First-principles data

At the optB88-vdW//rev-vdW-DF2 level, cyclo[C(CC)CHCHC(CH₂)CHCH]* + O* → cyclo[C(CC)CHCHC(CH)CHCH]* + OH* on Ru(0001) (remark: the same calculation in rev-vdW-DF2 missed its lab check) shows an activation barrier from the separately adsorbed reactants of 1.70 eV.